r2SCAN run on an O vacancy in amorphous In-Zn oxide (In:Zn = 1:2), Fermi level at the conduction band minimum, against ½O2 (remark: a learned potential made the glass; not checked against measurements) finished: standard deviation over samples of the lowest formation energy plus long-range migration barrier (charge +2) = 0.24 eV
HSE06 run on free-standing monolayer 1T-HfS2 (remark: such values missed their lab check) finished: valence band maximum relative to the vacuum level = -7.06 eV
ωB97M-V/SMD//B3LYP-D4 run on first intermediate in the aqueous cleavage of the Si-Si bond of Si(SiH3)F2-SiH3 (a cluster model of silicon) by F⁻, 3 further explicit waters, etchant at 1 mol/L, associative path; at this point: adduct finished: Si-Si Wiberg bond order (bond to the leaving group) = 0.92, intrinsic atomic orbital charge on the central Si = 1.21 e, intrinsic atomic orbital charge on the leaving Si = 0.30 e
HSE06 run on 4H-SiC, N in an interstitial position neighboring N in an interstitial position, 4H polytype, charge +1, spin 1/2, about C1 symmetry, nucleus: N with 2 C at 1.42 to 1.43 Å and 1 Si at 1.67 Å, part of the defect and with the most spin (remark: this charge is never the stable one) finished: principal ¹⁴N hyperfine value (smallest in size) = -1.27 MHz, principal ¹⁴N hyperfine value (middle in size) = -1.69 MHz, principal ¹⁴N hyperfine value (largest in size) = 37.2 MHz, core-polarization part of the isotropic ¹⁴N hyperfine coupling = -13.0 MHz